Simulation summary

## Rb<sub>3</sub>GaF<sub>6</sub> (Fm-3m)
AFQMC on cohesion (with the RPA's size correction) results
cohesive energy from auxiliary-field quantum Monte Carlo: 4.07 eV per atom
relative correlation contribution to the cohesive energy: 28.9 %

## Ba<sub>2</sub>SrTeO<sub>6</sub> (R-3)
AFQMC on cohesion (with the RPA's size correction) results
cohesive energy from auxiliary-field quantum Monte Carlo: 5.03 eV per atom
relative correlation contribution to the cohesive energy: 43.4 %

## T2-MgAl<sub>2</sub>C<sub>2</sub>
AFQMC on cohesion (with the RPA's size correction) results
cohesive energy from auxiliary-field quantum Monte Carlo: 4.95 eV per atom
relative correlation contribution to the cohesive energy: 34 %

## tetragonal CaTiO<sub>3</sub> (I4/mcm)
AFQMC on cohesion (with the RPA's size correction) results
cohesive energy from auxiliary-field quantum Monte Carlo: 6.35 eV per atom
relative correlation contribution to the cohesive energy: 38 %

## dolomite-type MgSn(BO<sub>3</sub>)<sub>2</sub>
AFQMC on cohesion (with the RPA's size correction) results
cohesive energy from auxiliary-field quantum Monte Carlo: 5.922 eV per atom
relative correlation contribution to the cohesive energy: 31 %

## GeO (P2<sub>1</sub>2<sub>1</sub>2<sub>1</sub>)
AFQMC on cohesion (with the RPA's size correction) results
cohesive energy from auxiliary-field quantum Monte Carlo: 4.56 eV per atom
relative correlation contribution to the cohesive energy: 47.4 %

## In3AlF6 (Immm)
AFQMC on cohesion (with the RPA's size correction) results
cohesive energy from auxiliary-field quantum Monte Carlo: 4.23 eV per atom
relative correlation contribution to the cohesive energy: 32.6 %

## CaAl<sub>2</sub>Sb<sub>2</sub>O<sub>7</sub> (R32)
AFQMC on cohesion (with the RPA's size correction) results
cohesive energy from auxiliary-field quantum Monte Carlo: 5.33 eV per atom
relative correlation contribution to the cohesive energy: 37 %

## cubic SrF2 (Fm-3m)
AFQMC on cohesion (with the RPA's size correction) results
cohesive energy from auxiliary-field quantum Monte Carlo: 5.37 eV per atom
relative correlation contribution to the cohesive energy: 23.6 %
measured: cohesive energy 5.3 eV per atom

## In<sub>2</sub>GeTe (I-42d)
AFQMC on cohesion (with the RPA's size correction) results
cohesive energy from auxiliary-field quantum Monte Carlo: 3.10 eV per atom
relative correlation contribution to the cohesive energy: 46.9 %

## CaMoO<sub>4</sub> (F-43m)
AFQMC on cohesion (with the RPA's size correction) results
cohesive energy from auxiliary-field quantum Monte Carlo: 5.66 eV per atom
relative correlation contribution to the cohesive energy: 47.1 %

## Na2O (Fm-3m)
AFQMC on cohesion (with the RPA's size correction) results
cohesive energy from auxiliary-field quantum Monte Carlo: 3.06 eV per atom
relative correlation contribution to the cohesive energy: 46 %
measured: cohesive energy 210.8 kcal/mol (atomization energy per formula unit)

## Cu<sub>2</sub>BeGeSe<sub>4</sub> (I-4)
AFQMC on cohesion (with the RPA's size correction) results
cohesive energy from auxiliary-field quantum Monte Carlo: 3.654 eV per atom
relative correlation contribution to the cohesive energy: 46 %

## K<sub>3</sub>As (P6<sub>3</sub>/mmc)
AFQMC on cohesion (with the RPA's size correction) results
cohesive energy from auxiliary-field quantum Monte Carlo: 1.80 eV per atom
relative correlation contribution to the cohesive energy: 58.1 %

## MgAl<sub>2</sub>GeN<sub>4</sub> (Pmn2<sub>1</sub>)
AFQMC on cohesion (with the RPA's size correction) results
cohesive energy from auxiliary-field quantum Monte Carlo: 5.21 eV per atom
relative correlation contribution to the cohesive energy: 38.7 %

## Sr<sub>2</sub>MgP<sub>2</sub> (Cmc2<sub>1</sub>)
AFQMC on cohesion (with the RPA's size correction) results
cohesive energy from auxiliary-field quantum Monte Carlo: 3.595 eV per atom
relative correlation contribution to the cohesive energy: 39 %

## CaMg2P2 (P-3m1)
AFQMC on cohesion (with the RPA's size correction) results
cohesive energy from auxiliary-field quantum Monte Carlo: 3.54 eV per atom
relative correlation contribution to the cohesive energy: 37.6 %

## RbK2Ag3P2 (R-3m)
AFQMC on cohesion (with the RPA's size correction) results
cohesive energy from auxiliary-field quantum Monte Carlo: 2.615 eV per atom
relative correlation contribution to the cohesive energy: 60 %

## RbNaCdO<sub>2</sub> (C2/c)
AFQMC on cohesion (with the RPA's size correction) results
cohesive energy from auxiliary-field quantum Monte Carlo: 3.03 eV per atom
relative correlation contribution to the cohesive energy: 52 %

## Cs2SiCl6 (Fm-3m)
AFQMC on cohesion (with the RPA's size correction) results
cohesive energy from auxiliary-field quantum Monte Carlo: 3.466 eV per atom
relative correlation contribution to the cohesive energy: 34 %

## B20 RuSi
AFQMC on cohesion (with the RPA's size correction) results
cohesive energy from auxiliary-field quantum Monte Carlo: 6.48 eV per atom
relative correlation contribution to the cohesive energy: 74 %

## BaAl2Sb2O7 (R32)
AFQMC on cohesion (with the RPA's size correction) results
cohesive energy from auxiliary-field quantum Monte Carlo: 5.38 eV per atom
relative correlation contribution to the cohesive energy: 37 %

## wurtzite-derived Mg2SbN3 (Cmc21)
AFQMC on cohesion (with the RPA's size correction) results
cohesive energy from auxiliary-field quantum Monte Carlo: 3.95 eV per atom
relative correlation contribution to the cohesive energy: 52.9 %

## Ra2HBr2F (P4/nmm)
AFQMC on cohesion (with the RPA's size correction) results
cohesive energy from auxiliary-field quantum Monte Carlo: 3.99 eV per atom
relative correlation contribution to the cohesive energy: 25 %

## AgAsO2 (P21)
AFQMC on cohesion (with the RPA's size correction) results
cohesive energy from auxiliary-field quantum Monte Carlo: 3.745 eV per atom
relative correlation contribution to the cohesive energy: 56 %

## Mg<sub>3</sub>MoN<sub>4</sub> (I-42m)
AFQMC on cohesion (with the RPA's size correction) results
cohesive energy from auxiliary-field quantum Monte Carlo: 4.69 eV per atom
relative correlation contribution to the cohesive energy: 53.5 %

## Cu<sub>2</sub>CdBr<sub>4</sub> (I-42m)
AFQMC on cohesion (with the RPA's size correction) results
cohesive energy from auxiliary-field quantum Monte Carlo: 2.71 eV per atom
relative correlation contribution to the cohesive energy: 40.2 %

## wurtzite GaN (P6<sub>3</sub>mc)
AFQMC on cohesion (with the RPA's size correction) results
cohesive energy from auxiliary-field quantum Monte Carlo: 4.609 eV per atom
relative correlation contribution to the cohesive energy: 46 %
measured: cohesive energy 204.8 kcal/mol

## tetragonal SiS<sub>2</sub> (I-42d)
AFQMC on cohesion (with the RPA's size correction) results
cohesive energy from auxiliary-field quantum Monte Carlo: 4.364 eV per atom
relative correlation contribution to the cohesive energy: 40 %
measured: SiS2 (Ibam): cohesive energy 4.21 eV per atom (heats of formation)

## Cs<sub>2</sub>RbAu<sub>3</sub>As<sub>2</sub> (R-3m)
AFQMC on cohesion (with the RPA's size correction) results
cohesive energy from auxiliary-field quantum Monte Carlo: 2.846 eV per atom
relative correlation contribution to the cohesive energy: 58 %

## fluorite CdF<sub>2</sub>
AFQMC on cohesion (with the RPA's size correction) results
cohesive energy from auxiliary-field quantum Monte Carlo: 3.43 eV per atom
relative correlation contribution to the cohesive energy: 31.6 %
measured: cohesive energy 3.322 eV per atom

## K2HgSe2 (I4/mmm)
AFQMC on cohesion (with the RPA's size correction) results
cohesive energy from auxiliary-field quantum Monte Carlo: 2.465 eV per atom
relative correlation contribution to the cohesive energy: 39 %